Computed values

With r2SCAN meta-GGA, we obtain for CaPdGe [Pnma] an unscreened Drude ħω_p of 3.99 eV, a smallest eigenvalue of the unscreened plasma frequency tensor of 3.35 eV, a first (lowest) plasmon energy of 2.26 eV, an optical transparency window width ΔE above the plasmon of 0.00 eV, a plasmonic quality factor −ε1/ε2 at 633 nm of 0.52 and a solar absorptance of an opaque sample of 41 %.

With r2SCAN meta-GGA, we obtain for SrLaIn2 [P4/mmm] an unscreened Drude ħω_p of 3.81 eV, a smallest eigenvalue of the unscreened plasma frequency tensor of 3.55 eV, a first (lowest) plasmon energy of 10.30 eV, a plasmonic quality factor −ε1/ε2 at 633 nm of 0.26, a solar absorptance of an opaque sample of 40 % and a light transmittance τv of a 10 nm layer of 24 %.

With r2SCAN meta-GGA, we obtain for BaNi3Si2 [P63/mmc] an unscreened Drude ħω_p of 4.81 eV, a smallest eigenvalue of the unscreened plasma frequency tensor of 1.56 eV, a first (lowest) plasmon energy of 12.23 eV, a plasmonic quality factor −ε1/ε2 at 633 nm of 0.22, a solar absorptance of an opaque sample of 42 % and a light transmittance τv of a 10 nm layer of 42 %.

With r2SCAN+rVV10, we obtain for Y8ZnTe4S3 [R-3m] an unscreened Drude ħω_p of 2.65 eV, a smallest eigenvalue of the unscreened plasma frequency tensor of 2.06 eV, a first (lowest) plasmon energy of 16.36 eV, a solar absorptance of an opaque sample of 55 %, a light transmittance τv of a 10 nm layer of 52 % and a bandwidth of hyperbolic dispersion of 0.00 eV.

With r2SCAN meta-GGA, we obtain for ScHfRhPd [F-43m] an unscreened Drude ħω_p of 5.78 eV, a first (lowest) plasmon energy of 11.44 eV, a plasmonic quality factor −ε1/ε2 at 633 nm of 0.65, a solar absorptance of an opaque sample of 39 %, a light transmittance τv of a 10 nm layer of 53 % and a mean imaginary dielectric constant ε₂ due to interband transitions at wavelengths of 800 to 2500 nm of 21.

With r2SCAN meta-GGA, we obtain for Pd2CuAl3 [P-3m1] an unscreened Drude ħω_p of 6.92 eV, a smallest eigenvalue of the unscreened plasma frequency tensor of 5.90 eV, a first (lowest) plasmon energy of 17.80 eV, a plasmonic quality factor −ε1/ε2 at 633 nm of 0.15, a solar absorptance of an opaque sample of 33 % and a light transmittance τv of a 10 nm layer of 36 %.

Calculations on Y2Cu4Ga3Sn [P-4m2] with r2SCAN meta-GGA yield an unscreened Drude ħω_p of 5.52 eV, a smallest eigenvalue of the unscreened plasma frequency tensor of 4.81 eV, a first (lowest) plasmon energy of 13.89 eV, a plasmonic quality factor −ε1/ε2 at 633 nm of 0.43, a solar absorptance of an opaque sample of 37 % and a light transmittance τv of a 10 nm layer of 31 %.

With r2SCAN meta-GGA, we obtain for Li3Cu4Ga2 [P-3m1] an unscreened Drude ħω_p of 7.58 eV, a smallest eigenvalue of the unscreened plasma frequency tensor of 6.26 eV, a first (lowest) plasmon energy of 13.84 eV, a plasmonic quality factor −ε1/ε2 at 633 nm of 4.2, a solar absorptance of an opaque sample of 17 % and a light transmittance τv of a 10 nm layer of 53 %.

With r2SCAN meta-GGA, we obtain for TiTaB4 [Immm] an unscreened Drude ħω_p of 7.04 eV, a smallest eigenvalue of the unscreened plasma frequency tensor of 6.93 eV, a first (lowest) plasmon energy of 23.49 eV, a plasmonic quality factor −ε1/ε2 at 633 nm of 0.38, a solar absorptance of an opaque sample of 36 % and a light transmittance τv of a 10 nm layer of 30 %.

Calculations on AgGa2Sn2 [P4/mbm] with r2SCAN meta-GGA yield an unscreened Drude ħω_p of 7.29 eV, a smallest eigenvalue of the unscreened plasma frequency tensor of 6.69 eV, a first (lowest) plasmon energy of 12.57 eV, a plasmonic quality factor −ε1/ε2 at 633 nm of 1.2, a solar absorptance of an opaque sample of 17 % and a light transmittance τv of a 10 nm layer of 12 %.

With r2SCAN meta-GGA, we obtain for Y2CuP [Amm2] an unscreened Drude ħω_p of 2.98 eV, a smallest eigenvalue of the unscreened plasma frequency tensor of 2.00 eV, a first (lowest) plasmon energy of 15.33 eV, a solar absorptance of an opaque sample of 57 %, a light transmittance τv of a 10 nm layer of 42 % and a bandwidth of hyperbolic dispersion of 0.00 eV.

Calculations on Mo4Al [I4/m] with r2SCAN meta-GGA yield an unscreened Drude ħω_p of 3.95 eV, a smallest eigenvalue of the unscreened plasma frequency tensor of 3.84 eV, a first (lowest) plasmon energy of 23.25 eV, a solar absorptance of an opaque sample of 39 %, a light transmittance τv of a 10 nm layer of 11 % and a bandwidth of hyperbolic dispersion of 0.00 eV.

With r2SCAN meta-GGA, we obtain for Ti2Cu4Zn3 [P-3m1] an unscreened Drude ħω_p of 3.35 eV, a smallest eigenvalue of the unscreened plasma frequency tensor of 3.28 eV, a first (lowest) plasmon energy of 14.29 eV, a solar absorptance of an opaque sample of 47 %, a light transmittance τv of a 10 nm layer of 34 % and a bandwidth of hyperbolic dispersion of 0.00 eV.

Calculations on Sc5Al2Sb [I4/mcm] with r2SCAN meta-GGA yield an unscreened Drude ħω_p of 1.96 eV, a first (lowest) plasmon energy of 14.52 eV, a plasmonic quality factor −ε1/ε2 at 633 nm of 0.19, a solar absorptance of an opaque sample of 46 %, a light transmittance τv of a 10 nm layer of 35 % and a bandwidth of hyperbolic dispersion of 0.00 eV.

With r2SCAN meta-GGA, we obtain for V4WIr5 [P4/mmm] an unscreened Drude ħω_p of 6.48 eV, a smallest eigenvalue of the unscreened plasma frequency tensor of 5.73 eV, a first (lowest) plasmon energy of 13.02 eV, a solar absorptance of an opaque sample of 37 %, a light transmittance τv of a 10 nm layer of 11 % and a bandwidth of hyperbolic dispersion of 0.00 eV.

With r2SCAN meta-GGA, we obtain for Sc4Pt3Sn [R-3m] an unscreened Drude ħω_p of 4.01 eV, a smallest eigenvalue of the unscreened plasma frequency tensor of 3.36 eV, a first (lowest) plasmon energy of 12.92 eV, a plasmonic quality factor −ε1/ε2 at 633 nm of 0.25, a solar absorptance of an opaque sample of 42 % and a light transmittance τv of a 10 nm layer of 42 %.

Calculations on Rh3InPbS2 [R-3m] with r2SCAN meta-GGA yield an unscreened Drude ħω_p of 1.99 eV, a smallest eigenvalue of the unscreened plasma frequency tensor of 1.52 eV, a plasmonic quality factor −ε1/ε2 at 633 nm of 0.26, a solar absorptance of an opaque sample of 49 %, a light transmittance τv of a 10 nm layer of 34 % and a mean imaginary dielectric constant ε₂ due to interband transitions at wavelengths of 800 to 2500 nm of 29.

Calculations on SrNi2In3 [Cmcm] with r2SCAN meta-GGA yield an unscreened Drude ħω_p of 3.70 eV, a smallest eigenvalue of the unscreened plasma frequency tensor of 3.14 eV, a first (lowest) plasmon energy of 11.85 eV, a solar absorptance of an opaque sample of 44 %, a light transmittance τv of a 10 nm layer of 29 % and a bandwidth of hyperbolic dispersion of 0.00 eV.

With r2SCAN meta-GGA, we obtain for HfTiGe4 [Amm2] an unscreened Drude ħω_p of 3.01 eV, a smallest eigenvalue of the unscreened plasma frequency tensor of 1.92 eV, a first (lowest) plasmon energy of 18.34 eV, a solar absorptance of an opaque sample of 43 %, a light transmittance τv of a 10 nm layer of 16 % and a bandwidth of hyperbolic dispersion of 0.00 eV.

With r2SCAN meta-GGA, we obtain for Ca2Pt3GaSi4 [P-4m2] an unscreened Drude ħω_p of 5.27 eV, a smallest eigenvalue of the unscreened plasma frequency tensor of 3.81 eV, a first (lowest) plasmon energy of 16.94 eV, a plasmonic quality factor −ε1/ε2 at 633 nm of 0.56, a solar absorptance of an opaque sample of 39 % and a light transmittance τv of a 10 nm layer of 39 %.

With r2SCAN+rVV10, we obtain for CsMo3Se3 [P63/m] an unscreened Drude ħω_p of 1.67 eV, a smallest eigenvalue of the unscreened plasma frequency tensor of 0.01 eV, a first (lowest) plasmon energy of 0.79 eV, an interband absorption edge of 1.96 eV, an optical transparency window width ΔE above the plasmon of 1.17 eV and a solar absorptance of an opaque sample of 66 %.

Calculations on HoVB4 [Pbam] with r2SCAN meta-GGA yield an unscreened Drude ħω_p of 1.90 eV, a smallest eigenvalue of the unscreened plasma frequency tensor of 1.47 eV, a first (lowest) plasmon energy of 20.44 eV, a solar absorptance of an opaque sample of 50 %, a light transmittance τv of a 10 nm layer of 26 % and a bandwidth of hyperbolic dispersion of 0.00 eV.

With r2SCAN+rVV10, we obtain for Ag5GaTe6 [C2/m] an unscreened Drude ħω_p of 3.71 eV, a smallest eigenvalue of the unscreened plasma frequency tensor of 3.41 eV, a first (lowest) plasmon energy of 15.00 eV, a plasmonic quality factor −ε1/ε2 at 633 nm of 0.38, a solar absorptance of an opaque sample of 39 % and a light transmittance τv of a 10 nm layer of 48 %.

With r2SCAN meta-GGA, we obtain for Ag2AuZn4 [Cmmm] an unscreened Drude ħω_p of 6.97 eV, a smallest eigenvalue of the unscreened plasma frequency tensor of 6.49 eV, a plasmonic quality factor −ε1/ε2 at 633 nm of 1.5, a solar absorptance of an opaque sample of 23 %, a light transmittance τv of a 10 nm layer of 32 % and a bandwidth of hyperbolic dispersion of 0.00 eV.

Calculations on Sr4NiRh2C5 [C2/m] with r2SCAN meta-GGA yield an unscreened Drude ħω_p of 1.84 eV, a smallest eigenvalue of the unscreened plasma frequency tensor of 0.65 eV, a first (lowest) plasmon energy of 11.30 eV, a solar absorptance of an opaque sample of 61 %, a light transmittance τv of a 10 nm layer of 50 % and a bandwidth of hyperbolic dispersion of 0.30 eV.

Calculations on Ba3Sn2Bi3 [C2/m] with r2SCAN+rVV10 yield an unscreened Drude ħω_p of 2.77 eV, a smallest eigenvalue of the unscreened plasma frequency tensor of 1.90 eV, a first (lowest) plasmon energy of 9.97 eV, a solar absorptance of an opaque sample of 53 %, a light transmittance τv of a 10 nm layer of 28 % and a bandwidth of hyperbolic dispersion of 0.00 eV.

With r2SCAN+U, we obtain for BaYNiO4 [I4mm] an unscreened Drude ħω_p of 1.84 eV, a smallest eigenvalue of the unscreened plasma frequency tensor of 0.68 eV, a first (lowest) plasmon energy of 1.66 eV, an optical transparency window width ΔE above the plasmon of 0.00 eV, a solar absorptance of an opaque sample of 77 % and a light transmittance τv of a 10 nm layer of 79 %.

With r2SCAN meta-GGA, we obtain for GdMg3 [Fm-3m] an unscreened Drude ħω_p of 3.02 eV, a first (lowest) plasmon energy of 11.25 eV, a plasmonic quality factor −ε1/ε2 at 633 nm of 0.17, a solar absorptance of an opaque sample of 41 %, a light transmittance τv of a 10 nm layer of 24 % and a mean imaginary dielectric constant ε₂ due to interband transitions at wavelengths of 800 to 2500 nm of 34.

Calculations on GdAuAl4Ge2 [R-3m] with r2SCAN meta-GGA yield an unscreened Drude ħω_p of 3.69 eV, a smallest eigenvalue of the unscreened plasma frequency tensor of 1.83 eV, a first (lowest) plasmon energy of 15.41 eV, a solar absorptance of an opaque sample of 51 %, a light transmittance τv of a 10 nm layer of 21 % and a bandwidth of hyperbolic dispersion of 0.40 eV.

Calculations on CoAl2 [P-62m] with r2SCAN meta-GGA yield an unscreened Drude ħω_p of 4.00 eV, a smallest eigenvalue of the unscreened plasma frequency tensor of 3.06 eV, a first (lowest) plasmon energy of 18.78 eV, a solar absorptance of an opaque sample of 48 %, a light transmittance τv of a 10 nm layer of 29 % and a bandwidth of hyperbolic dispersion of 0.00 eV.

Calculations on Mg2IrCu [P4/mmm] with r2SCAN meta-GGA yield an unscreened Drude ħω_p of 5.49 eV, a smallest eigenvalue of the unscreened plasma frequency tensor of 5.40 eV, a first (lowest) plasmon energy of 15.44 eV, a plasmonic quality factor −ε1/ε2 at 633 nm of 0.78, a solar absorptance of an opaque sample of 33 % and a light transmittance τv of a 10 nm layer of 28 %.

With r2SCAN+rVV10, we obtain for Sn4SbTeSe2 [P2/m] an unscreened Drude ħω_p of 4.20 eV, a smallest eigenvalue of the unscreened plasma frequency tensor of 4.06 eV, a first (lowest) plasmon energy of 15.18 eV, a plasmonic quality factor −ε1/ε2 at 633 nm of 0.32, a solar absorptance of an opaque sample of 34 % and a light transmittance τv of a 10 nm layer of 11 %.